LiGe3SbTe5 in Cm was studied in HSE06, where its calculated smallest direct gap equals 1.00 eV and its calculated energy gap including spin-orbit interaction equals 0.62 eV.
Within r2SCAN, MgTi3N4 in Cmmm is found to have a volume per atom of 10 Å3/atom.
Within HSE06 with spin-orbit coupling where it matters, at 300 K, Cd2Si2AsP3 in C2 is found to have a valence-band DOS effective mass md* from HSE06 of 0.40 m0.
Within r2SCAN+U, Cu2MoO4 in Fddd is found to have a volume per atom of 16 Å3/atom.
MgZn3O4 in Cm was studied in Boltzmann equation in r2SCAN+rVV10, where its proportion of κL due to wave-like phonon tunnelling at 300 K (Boltzmann equation, r2SCAN) equals 0.63 %, its max-to-min anisotropy ratio of the phonon thermal conductivity at 300 K from r²SCAN BTE calculations equals 1.23, its κ_lat along the lowest-conductivity axis (T = 300 K, BTE, r²SCAN) equals 25.60 W/(m·K), its mean phonon Γ/ω at 300 K (r2SCAN BTE) equals 0.88 %, its isotropic average of the lattice thermal conductivity tensor at 300 K (Boltzmann transport, r2SCAN meta-GGA) equals 27.88 W/(m·K) and its orientationally averaged lattice contribution to the thermal conductivity for a crystallite size of 20 nm at 300 K (vdW-corrected r2SCAN) equals 7.35 W/(m·K).
Within r2SCAN0, LuZnGaO4 in R3m is found to have a magnetization M of 0.0 μB per atom.
Within r2SCAN+rVV10, the (100) surface of La3As2O in Pnma is found to have a work function of 3.2 eV.
Sr3CeS7 in Imm2 was studied in r2SCAN+rVV10, where its calculated bandgap equals 1.1 eV.
Within r2SCAN+rVV10, SmPdHg in P-62m is found to have a formation enthalpy of -0.8 eV/atom.
MnFe3Nb8O24 in P2 was studied in r2SCAN+U (remark: the magnetic order is undecided), where its magnetization M equals 0.2 μB per atom.
Within a thermal average over PBEsol's bands (fitted to HSE06's), orthorhombic cadmium stannate (carriers: electrons) is found to have a HSE06 conductivity effective mass of electrons of 0.210 m0.
Mg2Mn(PO4)2 in P21/c was studied in r2SCAN+U, where its calculated smallest direct gap equals 4.13 eV.
Within r2SCAN, Mn3Co20B6 in Fm-3m is found to have a bulk modulus B of 201 GPa.
Sc3Bi2Te in P63/mmc was studied in r2SCAN+rVV10, where its magnetization M equals 0.0 μB per atom.
Within HSE06, NaPaO3 in Pm-3m is found to have a calculated smallest direct gap of 4.69 eV.
Within r2SCAN with independent particles and HSEsol's gap, at 2000 nm, half-Heusler ZrPtSn (gap: own, wavelength: 2000, thickness: 500) is found to have a sub-direct-gap refractive index n(2000 nm) of 3.871 and a refractive-index anisotropy Δn at 2000 nm (when below the direct energy gap) of 0.000.
Ag2ZnGeS4 in I-42m was studied in r2SCAN+rVV10, where its volumetric mass density equals 4.74 g/cc, its formation energy ΔEcp relative to the most competing phases equals 30 meV/atom and its E_coh per atom equals 3.49 eV/atom. In the lab, Ag2ZnGeS4 (tetragonal) shows a density of 4.6799 g/cm³ (calculated from X-ray lattice parameters).
Within r2SCAN+rVV10, Y3Bi2Te in Immm is found to have a plasma energy (minimum over polarisation directions) of 3.75 eV, a middle principal plasma frequency normalised by the highest of 0.98, a planar-surface αs of 62 %, a visible light transmission (VLT) at 10 nm film thickness of 39 %, a quasi-static Q_LSPR (−ε1/ε2) at 1550 nm of 3.34 and an optical reflectance for 1550 nm light of 85 %.
Within r2SCAN, the (10-11) surface plane of Ta3MnFe8 in R3m is found to have a surface energy σ of 2.7 J/m^2.
Within r2SCAN with the gap of HSE06, with independent particles, chalcopyrite copper gallium telluride is found to have an imaginary part of the film's refractive index at 532 nm of 1.31 and an optical constant n of the film at a wavelength of 532 nm of 4.22.
Within r2SCAN, MgZrGa2 in P4/mmm is found to have a width of the photon-energy range with indefinite permittivity of 0.00 eV, a chroma C* of 3, a lightness L* of 78, an a* value of 1, a b* component in CIE L*a*b* color space of -3 and a plasma energy (minimum over polarisation directions) of 5.31 eV.
Ta2Cr2C3 in C2/m (wavelength: 555, thickness: 200) was studied in PBEsol, for the best-conducting or the mean polarisation (remark: above a zero of ε1 at 0.47 eV that is too damped to count), where its lowest plasmon energy for the most conductive or the average polarisation equals 22.69 eV.
Within the Boltzmann equation for a metal (on r2SCAN's electron-phonon coupling, with PBEsol's spin-orbit correction), Ta5Si3N in P63/mcm is found to have an electronic mean free path ℓ at T = 300 K from r²SCAN, with any spin–orbit coupling correction included of 5.4 nm, a ρph(300 K) from r2SCAN with any SOC correction of 40.96 μΩ cm, a line resistivity at 8 nm linewidth and 300 K (square cross-section, r2SCAN with any spin-orbit coupling correction) of 39.0 μΩ cm, a Drude relaxation time at 300 K (r2SCAN, with any spin-orbit correction) of 9.7 fs, a r2SCAN electrical resistivity anisotropy ratio (max/min, including any SOC correction) of 1.95 and a ρph(300 K) along the best-conducting direction (r2SCAN, SOC-corrected where applicable) of 27.67 μΩ cm.
Within HSE06, Ba2Cu2ThS5 in C2/m is found to have a maximum directional lattice thermal conductivity κ_lat at T = 300 K (BTE with HSE06 force constants) of 2.03 W/(m·K) and a κL/κL,bulk for a grain size of 50 nm (HSE06, 300 K) of 69.5 %.